Simulation summary

## Ge(100)-(2×1), with one H on each dimer atom, etch step (*Ge)2Ge(OH)2 + H2O(g) + H2O(g) → (*Ge)Ge(OH)3 + *GeH + H2O(g) (H2O breaking the Ge-Ge back bond, with a second H2O as the proton's relay; once the site has reacted with 1 H2O), 1.28 nm² cell
r²SCAN+rVV10 results
Ge–O distance of the newly created bond at the product geometry: 1.78 angstrom
Ge–H distance of the newly created bond at the product geometry: 1.54 angstrom

## anatase TiO2 (No. 141), vanadium-for-titanium substitution, charge 0, spin 1/2, about Cs symmetry, nucleus: O with 1 V at 1.77 Å and 2 Ti at 2.05 to 2.07 Å, 1.77 Å from the atom with the most spin
DD-PBE0 on HSE06 geometries results
a_iso(¹⁷O): 6.69 MHz
anisotropic part b of the ¹⁷O hyperfine interaction (A∥ = a_iso + 2b): 1.80 MHz
e²qQ/h for ¹⁷O: -1.53 MHz
Voronoi atomic spin population ρ: -0.038 electrons

## rock-salt MgO, Ti_Mg-H_i complex, charge -1, spin 1, about C3v symmetry, nucleus: Mg with 1 H at 1.79 Å and 6 O at 2.12 to 2.24 Å, 2.84 Å from the atom with the most spin, mean of 3 alike
DD-PBE0 on HSE06 geometries results
remark: the isotropic part lacks core polarization
²⁵Mg isotropic hyperfine coupling constant: -0.14 MHz
axial component b of the ²⁵Mg hyperfine tensor (A∥ = A_iso + 2b): -0.29 MHz

## θ-Al2O3 (C2/m), vacancy of Al next to interstitial H, charge +1, spin 3/2, on the Al site with 4 O at a mean 1.77 Å, about Cs symmetry, nucleus: Al with 6 O at 1.85 to 2.01 Å, 1.91 Å from the atom with the most spin, mean of 2 alike
DD-PBE0 on HSE06 geometries results
remark: the isotropic part lacks core polarization
isotropic hyperfine parameter a for ²⁷Al: -7.90 MHz
²⁷Al dipolar hyperfine coupling b (A∥ = a_iso + 2b): 0.40 MHz

## Si-I, In_Si-Se_Si complex, total spin moment of 0 μB in the +1 charge state and 1 μB in the 0 charge state
HISS results
remark: such barriers missed their lab check, and real ones can be far lower
ΔEb for e⁻ capture (Marcus), initial charge state +1: 0.11 eV

## Al(CH3CH(CH2)CH3)3 adsorbed on Al-terminated RuAl(100) precovered with 13.6 O per nm², 1.61 nm² cell
rev-vdW-DF2 results
remark: this method missed its lab check on clean surfaces; the surface itself rearranges; the layer rearranges into a lower form than its reference; an adsorbed state may be short-lived; the search may have missed a lower arrangement of the layer; may include a further rebuilding of the surface; the clean surface was searched harder than the layer; it binds differently on the clean surface
change in adsorbate binding energy from the clean surface (positive = weakened, negative = strengthened): 0.13 eV

## amorphous SiO2 surface carrying 4.1 × 10¹⁴ OH/cm², band of the Si-O stretch of OH bonded to Si (mixed with the Si-O stretch of O bonded to Hf and Si; one mode per cell) at the reacting site before the step O-H* + (O)2HfCl2* → (O)3HfCl* + HCl (earlier: HfCl4 binds at O-H and loses Cl as HCl, then the grafted group loses Cl as HCl to another O-H), simulation cell of 1.5 nm²
GGA-PBEsol results
remark: such values missed their lab check in r2SCAN+rVV10; one small patch, and a learned potential made the glass
vibrational frequency in the harmonic approximation: 989 cm⁻¹

## Sn-substituted Pca2₁ ZrO2, 6.25% of cation sites, (111)-oriented film, ε = +2% (biaxial), one Zr30Sn2O64 special quasirandom structure, monodomain, x1 along the long cell axis, x3 along P referenced to fluorite
LDA results
remark: not checked against measurements
e33: -2.10 C/m2
e31: -2.61 C/m2
e32: -2.21 C/m2
e15: -0.38 C/m2
e24: 0.70 C/m2

## amorphous In-Ga-Zn oxide (In:Ga:Zn = 2:3:1), In atom (bonded to 5 O; 3.23 Å from the defect) at an O vacancy (charge +2; the missing O was bonded to 1 In, 1 Ga and 1 Zn; nearest metals Zn at 2.3 Å, In at 2.4 Å, Ga at 2.6 Å, In at 3.0 Å and In at 3.2 Å)
r²SCAN results
remark: not checked against measurements; a learned potential made the glass; includes a lasting rearrangement of the glass; without the cell's charged background, about 0.2 eV higher per unit of positive charge; with the core hole its sign may differ
In 1s XPS binding energy shift (initial-state approximation) referenced to the mean of all In sites in the defect-free film: -0.05 eV
In 1s binding energy shift in the initial-state approximation, relative to the same atom without the defect: -0.17 eV

## cubic Y2O3, Si_Y-v_Y complex, charge -1, spin 1/2, on the Y site with 6 O at a mean 2.28 Å and the Y site with 6 O at a mean 2.28 Å, about C1 symmetry, nucleus: Y with 6 O at 2.19 to 2.53 Å, 2.19 Å from the atom with the most spin
DD-PBE0 on HSE06 geometries results
remark: this charge is never the stable one
Voronoi atomic spin population ρ: -0.012 electrons

## CH3NC(CH3)NCH2 on η2-CuAl(001) with mixed Al/Cu termination (cell axes ordered b < c < a)
r²SCAN+rVV10//rev-vdW-DF2 results
remark: the same calculation in rev-vdW-DF2 missed its lab check
adsorption energy E_ads (negative = bound): -3.79 eV
formation energy referenced to gas-phase CH4, NH3 and H2: 3.13 eV

## protolytic elimination of CH3CHCH2 from Rh(CH2CHCH2)(CO)2 + PH3 to form Rh(PH2)(CO)2 in the gas phase
ωB97X-D3(BJ) results
ΔS_rxn at 298 K and 1 bar: 42.9 J/(mol K)
ZPE correction to ΔH_rxn: 5.0 kJ mol⁻¹

## adsorbed Ti monomer on Cu(100) stretched biaxially by 1.5%
r²SCAN+rVV10 results
minimum adatom–Cu distance at the TS of the lowest-barrier hop: 2.37 angstrom
height above the topmost atom of the clean surface at the saddle point of the lowest-barrier hop: 1.79 angstrom
Bader charge at the transition state of the lowest-barrier hop: 0.93 e
abs(μ_spin) on the adatom (Hirshfeld, easiest-hop saddle): 1.92 μB

## Nb4N3 (No. 139), one O atom captured by the Nb monovacancy, the lowest of the inequivalent Nb sites, O next to 5 Nb, host N displaced off the lattice sites, including the vacancy's formation, O taken from O2 gas, removed Nb referred to the pure element
PBEsol on rescaled r²SCAN geometries results
remark: not checked against measurements
dissolution energy neglecting zero-point vibrations: -2.02 eV
zero-point-corrected dissolution energy (zero-point term from r²SCAN): -2.00 eV

## Al(acac)I2 adsorbed on Al/Cu-terminated θ-CuAl2(101), acac: acetylacetonate
optB88-vdW//rev-vdW-DF2 results
remark: the same calculation in rev-vdW-DF2 missed its lab check; some starts fell apart, so it may be short-lived
adsorption energy E_ads (negative = bound): -1.31 eV
formation energy relative to Al(s), CH4(g), H2O(g), HI(g) and H2(g): -0.29 eV

## the reaction SiH3N(CH3)2* → N(CH3)2* + SiH3* on Si-terminated CoSi2(111) precovered with 3.4 acac per nm², 1.49 nm² cell, acac: acetylacetonate
optB88-vdW//rev-vdW-DF2 results
remark: the same calculation in rev-vdW-DF2 missed its lab check on clean surfaces' barriers; the layer has a lower arrangement that the search missed; the surface itself rearranges; counts from the reactant's rearranged layer; the top may be too high, as its layer is in a higher form than the reactant's; it binds differently on the clean surface; the clean surface's cell may differ in width; the clean surface's value is doubtful
ETS(covered) − ETS(clean), both relative to the gas phase: 1.49 eV

## hafnon (HfSiO4), Sc_Hf defect, total spin moment of 1 μB in the 0 charge state and 0 μB in the -1 charge state
r²SCAN results
remark: the same atoms are lower as another defect; depends on the cell's size; this method missed its lab check
(0/−1) level relative to the valence band maximum: 0.08 eV
(0/−1) level's depth below the conduction band minimum: 5.91 eV

## non-crystalline In2O3, O atom (neighbours In at 2.10 Å (which has 5 O), In at 2.18 Å (5 O), In at 2.19 Å (3 O), In at 2.29 Å (5 O); 2.51 Å from the defect) at an O vacancy holding two H (charge 0; as two H on metals; the missing O was bonded to 4 In; nearest metals In at 2.1 Å, In at 2.2 Å, In at 2.4 Å, In at 2.9 Å and In at 3.9 Å)
LAK ΔSCF on r²SCAN geometries results
remark: not checked against measurements; a learned potential made the glass
O 1s binding energy relative to the average for oxygen in the defect-free film: 0.23 eV

## single Zn adatom on clean AlN(10-10)
r²SCAN+rVV10 results
minimum adatom–N distance in the ground-state adsorption geometry: 2.07 angstrom
adatom height at the lowest-energy site, relative to the outermost atom of the clean surface: 1.65 angstrom
q_Bader at the most stable adsorption site: -0.03 e
size of the adatom's Hirshfeld spin moment at its lowest-energy binding site: 0.00 μB

## amorphous Ga-Zn-O with Ga:Zn = 1:1, O atom (bonded to 3 Ga; 3.35 Å from the defect) at an O vacancy holding one H (charge +1; as H on metal; the missing O was bonded to 2 Ga and 1 Zn; nearest metals Ga at 1.8 Å, Ga at 2.7 Å, Zn at 3.0 Å, Zn at 3.5 Å and Ga at 3.6 Å)
r²SCAN results
remark: not checked against measurements; a learned potential made the glass; without the cell's charged background, about 0.2 eV higher per unit of positive charge; with the core hole its sign may differ
O 1s XPS binding energy shift (initial-state approximation) referenced to the mean of all O sites in the defect-free film: 0.73 eV
O 1s binding energy shift in the initial-state approximation, relative to the same atom without the defect: 0.34 eV

## Si-Si bond scission of SiH3-SiH3 by water in aqueous solution (silicon cluster model), neat H₂O, direct path not via an adduct, 2 added explicit H₂O
DLPNO-CCSD(T)/CBS//B3LYP-D4 plus ωB97M-V/SMD solvation results
remark: this method missed its lab check
G(reactant complex) − G(separated reactants) at 25 °C: 24.0 kJ mol⁻¹
free energy of the activated complex relative to the isolated reactants, Si-O bond forming as the Si-Si bond breaks with H transfer, 25 °C: 160.6 kJ mol⁻¹
Gibbs free energy of the product complex relative to the separated reactants at 25 °C: -49.9 kJ mol⁻¹

## N2H4 on an otherwise clean Ta(110) surface, molecularly adsorbed at 0.81 per nm²
vdW-DF2 results
shortest N-Ta bond length between adsorbate and surface: 2.43 angstrom

## VN (No. 187), vacancy-mediated migration of aluminum, initial configuration Al on N site plus V(N), ground-state pair has Al shifted to the V site
r²SCAN results
remark: not checked against measurements; a structure wasn't relaxed in its final electronic state; the host rearranges differently round the pair and the lone vacancy
binding energy of the solute–vacancy pair (positive values mean binding): 0.91 eV

## clean GaN(10-10), surface Ga atom (bonded to 3 N, and to C of the adsorbate; level with the adsorbate-free surface's top heavy atom; one of 2 alike) beside intact adsorbed MgCp2, adsorbed at an areal density of 1.01/nm²
HSE06 ΔSCF on r²SCAN+rVV10 geometries results
remark: its lab check passed, but had no case like this; partly dissociated, with a bond stretched by over 18%
Ga 2p3/2 CLS relative to the substrate component: 0.19 eV